Computed values

PBEsol predicts that BaPdGe3 (I4mm) has a ρ0λ along c of 21.95 10⁻¹⁶ Ω m². r²SCAN gives monoclinic CuCdScS3 (Cm, #8) a lowest optical-branch frequency at the BZ center (negative for an imaginary mode) of 58.44 1/cm. r²SCAN gives tetragonal Hf2TaIr (P4/mmm, #123) an electronic density of states near the Fermi level (within about 0.2 eV) of 0.778 states/eV per atom, a ⟨vF⟩ of 4.076 10⁵ m/s, an isotropically averaged Drude plasma energy of 4.819 eV, a bare in-plane plasma frequency ωp,ab of 5.454 eV, a free-carrier plasma energy in the c direction of 3.189 eV and a ρ0λ averaged over transport directions of 11.09 10⁻¹⁶ Ω m². DD-PBE0 predicts that Al2InGa2As5 (Cm) (-2.4% biaxial strain in the (010) plane) has a calculated smallest direct gap of 1.327 eV. PBEsol gives orthorhombic ZrRuNiZn (Pmmm, #47) an enthalpy of formation of -0.41 eV/atom. PET-OMAD-S (machine-learned potential) gives rhombohedral CdAlBiTe (R3m, #160) an elastic constant C44 of 15.24 GPa, a νH of 0.312, a vL (polycrystal) of 3.258 km s⁻¹, a polycrystalline shear wave velocity of 1.702 km s⁻¹ and a Debye temperature derived from elastic moduli of 176.9 K. r²SCAN predicts that tetragonal ScPt6In (P4/mmm, #123) has an enthalpy of formation of -0.80 eV/atom. r²SCAN predicts that monoclinic CaSbO2Cl (P21/m, #11) has a lowest optical-branch frequency at the BZ center (negative for an imaginary mode) of 87.52 1/cm, an ε∞ (isotropic average) of 3.650 and a zero-frequency electronic refractive index (directional average) of 1.910. MACE-MPA-0 (machine-learned potential) gives Zn2SnO4 (Imma) an enthalpy of formation of -1.53 eV/atom. r²SCAN gives rhombohedral BaPdSn2 (R-3m, #166) a volume of 28.7 Å³/atom. PET-OMat-S (machine-learned potential) predicts that rhombohedral ordered ScTe0.5S0.5 (R3m, #160) has a volume of 21.3 Å³/atom. r2SCAN+D3(BJ) predicts that monoclinic Sn2TaSe4Te2 (C2/m, #12) (-1% biaxial strain in the (001) plane) has a volume of 27.3 Å³/atom.